Simulation summary

[HSE06 on r²SCAN+rVV10 geometries] antipolar orthorhombic Pbca ZrO2 with a cerium cation fraction of 12.5%, clamped to the polar phase's (111) plane at +2% biaxial strain, in its own lowest orientation, one quasi-random Zr28Ce4O64 cell (remark: not checked against measurements): calculated band gap (counting any defect levels) = 3.81 eV
[PBEsol ΔSCF on r²SCAN geometries] amorphous HfO2 and amorphous SiO2 between TiN(001) electrodes with 1.7 more O per nm², Ti atom (bonded to 5 N at 2.05 to 2.25 Å and 1 Si at 2.87 Å; 1.9 Å from the defect's centre; in the electrode's outer plane against the amorphous SiO2) at an O vacancy (2.0 Å into the amorphous SiO2 from the electrode's outer plane) in a stack (remark: atoms' shifts narrowly missed their lab check; one small model of the interface; the stack has a lower, rebuilt form): Ti 2p BE shift vs. the same atom without the defect = -0.57 eV, initial-state contribution to the Ti 2p core-level shift relative to the same atom without the defect = -0.36 eV, contribution of final-state screening to the titanium 2p XPS shift compared with the same atom without the defect = -0.21 eV
[DD-RSH-CAM] disilicon dinitride oxide (Si2ON2) (Cmc21), substitutional tungsten impurity at the silicon site (W_Si): closest tungsten–oxygen distance, charge state -4 = 1.96 angstrom, distance of the W atom from the lattice site, charge -4 = 0.74 angstrom
[r²SCAN] niobium monophosphide (NbP) (I41md), free-standing 1.09 nm thick (112) film, 10 atomic layers, unlike faces with the top one Nb-terminated, with 3.4 O atoms/nm² adsorbed in an ordered layer on the top face: O height above the topmost atom of the film = 1.24 angstrom, smallest O adatom–Nb nearest-neighbour separation = 1.95 angstrom
[rev-vdW-DF2] isolated Ru adatom on clean m-HfO2(-111) (remark: the same calculation in r2SCAN+rVV10 missed its lab check on metal adatoms; the adatom is metastable, as it's lower once it enters or rearranges the surface): adatom adsorption energy E_ads (gas-phase atom as zero, negative if bound) = -3.086 eV
[r²SCAN+rVV10] H/InN(0001), reaction GaCl(g) + H* → GaHCl* (insertion in a surface bond) at a surface In atom, H on three top atoms in four, 1.30 nm² cell (remark: not checked against measurements): pre-reaction adsorption energy, negative when bound = -1.84 eV, E_rxn (product vs. separated reactants) = -2.05 eV
[PBEsol on rescaled r²SCAN geometries] vanadium disilicide (VSi2) (P6222), phosphorus at an interstitial site (P_i), under 1 bar of P2, if no compound forms (remark: not checked against measurements): base-10 logarithm of the solid solubility of phosphorus at 100 °C in atoms per matrix atom = -43.0, base-10 logarithm of the solid solubility of phosphorus at 400 °C in atoms per matrix atom = -26.3, base-10 logarithm of the solid solubility of phosphorus at 800 °C in atoms per matrix atom = -18.5
[transition-state theory on HSE06-D3(BJ)//r²SCAN+rVV10] clean anatase-TiO2(101), reaction TiCl4 → TiCl3* + Cl* (dissociative adsorption), 1.16 nm² cell (remark: r2SCAN+rVV10 missed its lab check on barriers): log10 surface reaction rate constant (s⁻¹, from the adsorbed state, 100 °C) = 9.4, log10 surface reaction rate constant (s⁻¹, from the adsorbed state, 200 °C) = 10.3, log10 surface reaction rate constant (s⁻¹, from the adsorbed state, 300 °C) = 10.9, log10 surface reaction rate constant (s⁻¹, from the adsorbed state, 400 °C) = 11.3
[rev-vdW-DF2] the reaction Zr(CH3O)(MeCp)2(CH3)* + H* → Zr(MeCp)2(CH3)* + CH3OH* on Si-terminated ZrSi2(021) (axes c < a < b) (remark: this method puts whole depositions too far uphill): ΔE_r (each adsorbed species calculated separately) = 0.90 eV
[HSE06] α-Al2O3 (R-3c), Y on Al's site next to Y on Al's site, charge +1, spin 1/2, about C1 symmetry, nucleus: O with 2 Al at 1.87 to 1.95 Å and 2 Y at 2.13 to 2.24 Å, 2.23 Å from the atom with the most spin: isotropic part of the ¹⁷O hyperfine tensor = -59.6 MHz, electron–nuclear dipolar coupling constant T for ¹⁷O (A∥ = A_iso + 2T) = -48.5 MHz, ¹⁷O nuclear quadrupole coupling e²Qq/h = -4.69 MHz, asymmetry parameter η = 0.78, N↑ − N↓ in the atom's Voronoi cell = 0.288 electrons, N_s↑ − N_s↓ in the atom's PAW sphere = 0.009 electrons
[DD-r²SCAN] wurtzite aluminium nitride, boron-vacancy pair (B_Al–V_N), net spin 1 μB at charge +2 and 0 μB at charge +1 (remark: such values missed their lab check): classical (Franck-Condon) emission energy for radiative electron capture at charge +2 = 3.38 eV, vertical defect-to-conduction-band transition energy, initial charge +1 = 5.78 eV, vertical photoluminescence energy for hole capture at charge +1 = 0.87 eV, vertical valence-band-to-defect transition energy, initial charge +2 = 3.27 eV
[rev-vdW-DF2] the reaction Al(N(CH3)2)2* → Al(N(CH3)2)* + N(CH3)2* on Al-terminated Ni2Al3(10-11) (remark: this method missed its lab check): E_a from the adsorbed reactant = 0.71 eV
[ωB97M-V//r²SCAN+rVV10] otherwise clean GaN(10-10) under −1.5% in-plane strain, reaction CH3* + H* → CH4(g) (recombinative desorption) at two bonded surface atoms (Ga-CH3 and N-H), 1.28 nm² cell (remark: r2SCAN+rVV10 missed its lab check on barriers): activation energy = 2.64 eV, reverse barrier height with respect to the products in their adsorbed state = 1.14 eV
[DD-PBE0 on HSE06 geometries] 4H-carborundum (P63mc), arsenic-boron pair (As_Si–B_C), 4H polytype, charge +1, spin 1/2, on the quasi-cubic site of C and the quasi-cubic site of Si, about C1 symmetry, nucleus: Si with 3 C at 1.87 to 1.91 Å and 1 B at 1.98 Å, 1.98 Å from the atom with the most spin (remark: probably depends on the cell's size; the isotropic part lacks core polarization): Fermi-contact hyperfine coupling a for silicon-29 = 3.33 MHz, axial component b of the ²⁹Si hyperfine tensor (A∥ = a + 2b) = -10.9 MHz
[HSE06 (partly with r²SCAN force constants) + T-matrix and Boltzmann transport] zinc-blende boron monophosphide (F-43m), aluminum at an interstitial site (Al_i), charge +2, 1 unpaired electron, no free-carrier scattering, 1e20 defects/cm³ (remark: the same calculation in r2SCAN missed its lab check on dopants that give free carriers; leaves out scattering by the defect's spin or reorientation; from a small supercell, whose images affect the defect strongly; the force constants are rough): κ_lat at 300 K with boundary scattering (L = 20 nm) = 26.0 W m-1 K-1, κ_lat at 300 K with boundary scattering (L = 100 nm) = 57.7 W m-1 K-1, κ_lat at 300 K with boundary scattering (L = 1000 nm) = 118 W m-1 K-1
[rev-vdW-DF2] solid C8H18S2Te (SMILES CC(C)(C)S[Te]SC(C)(C)C), molecular crystal, space group C2/c, 2 formula units per primitive cell (remark: this method missed its lab check on differences between like compounds; this functional's sublimation energies depend on the pseudopotentials): ΔE_sub (static, no vibrations) = 110.0 kJ/mol, enthalpy of sublimation at 298 K = 105.4 kJ/mol, crystal dissociation energy into unrelaxed monomers = 117.9 kJ/mol, molecular relaxation energy (gas-phase minimum minus isolated molecule at its crystal geometry) = -7.9 kJ/mol
[rev-vdW-DF2] Pd_6 on clean β-Si3N4(0001), unreacted with the surface (remark: the same calculation in r2SCAN+rVV10 missed its lab check; a larger cell may hold a lower, longer shape; the surface is metastable, as it has a lower form; the flat form isn't level): energy of the heaped or upright form relative to the flat-lying form = 1.78 eV
[ωB97M-V//ωB97X-D3(BJ)] gas-phase abstraction Ti(CH3)2Cp2 + H → Ti(CH2)(CH3)Cp2 + H2: Eckart tunnelling correction κ for the highest-energy TS at 100 °C = 3.2, Eckart tunnelling correction κ for the highest-energy TS at 200 °C = 2.1, Eckart tunnelling correction κ for the highest-energy TS at 300 °C = 1.6, Eckart tunnelling correction κ for the highest-energy TS at 400 °C = 1.4
[r²SCAN+rVV10 on r²SCAN geometries] interstitial Nb impurity in hydrogenated silicon carbonitride dielectric (amorphous SiCN:H, [H] = 39 at.%), charge +1, Fermi level at mid-gap, mean over cells' lowest sites (remark: not checked against measurements; the glass is a bond-switching model): E_sol vs. bulk Nb = 2.50 eV, solution energy referenced to the isolated Nb atom = -4.26 eV
[RPBE//rev-vdW-DF2] the reaction 4 Ti(CH3)Cl3(g) + NH3(g) → TiN(s) + 3 TiCl4(g) + CH3(g) + 3 CH4(g) (remark: this method missed its lab check, putting depositions too far uphill): reaction energy without zero-point or thermal corrections = -2.58 eV, reaction free energy at 200 °C with each gas at 1 bar = -3.29 eV, reaction free energy at 300 °C with each gas at 1 bar = -3.42 eV, reaction free energy at 400 °C with each gas at 1 bar = -3.54 eV
[ωB97X-D3(BJ)] precursor complex for gas-phase protolysis, NiCl2 + HN(CH3)2 → Ni(N(CH3)2)Cl + HCl, triplet: scissile Ni–Cl bond distance = 2.14 angstrom, Mayer bond order of the reaction's scissile Ni–Cl bond = 0.96, scissile H–N bond distance = 1.02 angstrom, Mayer bond order of the reaction's scissile H–N bond = 0.95, separation of the nickel and nitrogen atoms between which the reaction forms a bond = 2.03 angstrom, MBO of the Ni–N bond that forms in the reaction = 0.49
[TASK] H interstitial near the amorphous Al2O3/amorphous SiO2 interface, 4.3 Å into the amorphous SiO2 from interface 2, bonded to 1 O at charge +1, bonded to 1 Si at charge -1 (remark: one site in one model; a metastable level in HSE06; its rebonding leaves an atom further out short of a bond; the H stays a proton, with its electrons on the stack's own atoms; the same calculation in HSE06 missed its lab check): thermodynamic transition level ε(0/-1) relative to the valence band maximum of amorphous Al2O3 = 2.89 eV
[r²SCAN on rescaled PBEsol geometries] cobalt metal (Co) (P63/mmc), free-standing 1.19 nm diameter [10-10] nanowire, 46 atoms per repeat, 300 K, current along the wire (remark: not checked against measurements; a lower magnetic state may have been missed): ballistic Landauer conductance at μ − E_F = -0.2 eV = 12.8 G₀, ballistic Landauer conductance at μ − E_F = -0.1 eV = 12.6 G₀, ballistic Landauer conductance at μ − E_F = +0.1 eV = 12.0 G₀, ballistic Landauer conductance at μ − E_F = +0.2 eV = 12.2 G₀
[rev-vdW-DF2] CH3OH adsorbed on a (321) molybdenum surface already carrying 1.8 acetylacetonate groups per square nanometer, 1.67 nm² cell, acac: acetylacetonate (remark: the layer has a lower arrangement that the search missed): adsorbate net charge from Bader charge analysis = -0.05 e, adsorption-induced work function change = -0.30 eV, ω_max of the adsorbate (harmonic) = 3076 cm-1